r2SCAN run on Sr2MgIrO6 [Fm-3m] finished: density = 6.60 g/cm³, energy above competing phases = -69 meV/atom, cohesive energy = 5.26 eV/atom
PBE run on GaIrTi₂ [Fm3̄m] finished: density = 9.52 g/cm³, energy above competing phases = 132 meV/atom, cohesive energy = 5.66 eV/atom, states at Fermi level = 1.73 per eV per atom